{"formula": "Ag1 Bi1 O2", "sg": "No. 11", "xc": "optB86b-vdW", "formation energy [eV per atom]": -0.87}
{"formula": "In1 Ir1 O1", "sg": "No. 148", "case": "spin-restricted", "xc": "r2SCAN meta-GGA", "formation energy [eV per atom]": -0.97}
{"formula": "As4 Ba1 Cd2 Mn4 Sr2", "sg": "No. 139", "xc": "r2SCAN meta-GGA", "formation energy [eV per atom]": -0.79}
{"formula": "NiGa2Sb3", "sg": "R3m", "xc": "r2SCAN+rVV10", "formation energy [eV per atom]": 0.02}
{"formula": "Gd4 O5", "sg": "No. 3", "xc": "r2SCAN meta-GGA", "formation energy [eV per atom]": -3.39}
{"formula": "Ag3InHfO5", "sg": "P31m", "xc": "r2SCAN+rVV10", "formation energy [eV per atom]": -1.69}
{"formula": "Al8 Co2 Fe2 Zr1", "sg": "No. 129", "xc": "r2SCAN meta-GGA", "formation energy [eV per atom]": -0.43}
{"formula": "BaCN2", "sg": "I4/mcm", "lab value": "BaCN2 (phase not stated): formation enthalpy = -63.6 kcal/mol (298 K)", "xc": "r2SCAN meta-GGA", "formation energy [eV per atom]": -0.94}
{"formula": "Be2 N2 Zn1", "sg": "No. 166", "xc": "r2SCAN meta-GGA", "formation energy [eV per atom]": -0.71}
{"formula": "NiCoMoS4", "sg": "I-4", "xc": "r2SCAN+rVV10", "formation energy [eV per atom]": -0.68}
{"formula": "Cu1 Fe1 O6 Ru2", "sg": "No. 12", "xc": "r2SCAN+U", "formation energy [eV per atom]": -1.23}
{"formula": "Al2 Mn5 Si3", "sg": "No. 4", "xc": "r2SCAN meta-GGA", "formation energy [eV per atom]": -0.28}
{"formula": "beta-TaON", "xc": "r2SCANh", "formation energy [eV per atom]": -2.20}
{"formula": "Cs4AgCu(HF2)F7", "sg": "Pmmm", "xc": "r2SCAN+U+rVV10", "formation energy [eV per atom]": -2.36}
{"formula": "In2 O5 Ta2", "sg": "No. 63", "xc": "r2SCAN meta-GGA", "formation energy [eV per atom]": -2.28}
{"formula": "LiNbO3-type LiOsO₃", "xc": "r2SCAN meta-GGA", "formation energy [eV per atom]": -1.52}
{"formula": "Cu2 Ir1 O4", "sg": "No. 10", "xc": "r2SCAN meta-GGA", "formation energy [eV per atom]": -0.63}
{"formula": "Al1 H6 Ir1", "sg": "No. 149", "xc": "r2SCAN meta-GGA", "formation energy [eV per atom]": -0.23}
{"formula": "TiSi3", "sg": "P21/c", "xc": "r2SCAN meta-GGA", "formation energy [eV per atom]": -0.30}
{"formula": "Mg3SbAs", "sg": "P3m1", "xc": "HSE06+D3", "formation energy [eV per atom]": -0.59}
{"formula": "Cu1 Ni2 Pd3", "sg": "No. 164", "xc": "r2SCAN meta-GGA", "formation energy [eV per atom]": 0.01}
{"formula": "Fe3 Mn2", "sg": "No. 67", "xc": "r2SCAN meta-GGA", "formation energy [eV per atom]": 0.12}
{"formula": "Au1 Ba1 Pd1 Y1 Zr1", "sg": "No. 139", "xc": "r2SCAN meta-GGA", "formation energy [eV per atom]": -0.65}
{"formula": "N5 U3", "sg": "No. 15", "xc": "r2SCAN meta-GGA", "formation energy [eV per atom]": -1.66}
{"formula": "GdNi3O6", "sg": "P21/c", "xc": "r2SCAN+U", "formation energy [eV per atom]": -1.63}
{"formula": "La", "sg": "P42/mnm", "case": "no spin", "xc": "r2SCAN meta-GGA", "formation energy [eV per atom]": 0.02}
{"formula": "Bi2 Si1 Ta3", "sg": "No. 2", "case": "spin-restricted", "xc": "r2SCAN+rVV10", "formation energy [eV per atom]": -0.27}
{"formula": "BiInWSe5", "sg": "P3", "xc": "r2SCAN+rVV10", "formation energy [eV per atom]": -0.53}
{"formula": "Mg1 S1", "sg": "No. 140", "lab value": "Mg1 S1 (rock salt, Fm-3m): formation enthalpy = -346 kJ/mol", "xc": "r2SCAN meta-GGA", "formation energy [eV per atom]": -1.57}
{"formula": "O1 Sn1 Sr1", "sg": "No. 11", "xc": "r2SCAN meta-GGA", "formation energy [eV per atom]": -1.92}
{"formula": "O5 Pb1 Pd2 Ti1", "sg": "No. 14", "xc": "r2SCAN meta-GGA", "formation energy [eV per atom]": -1.63}
{"formula": "pseudowollastonite-type BaGeO₃", "xc": "r2SCAN meta-GGA", "formation energy [eV per atom]": -2.50}